First-principles data

Within r2SCAN+rVV10, TlAgUTe3 in #63 is found to have an electronic DOS at the Fermi energy of 0.38 per eV per atom.

Ni5SnSi in #123 was studied in r2SCAN, where its C_abs/V of a small sphere in water (400–700 nm) equals 22 μm²/μm³ and its C_abs/V of a small sphere in water (700–1350 nm) equals 3.7 μm²/μm³.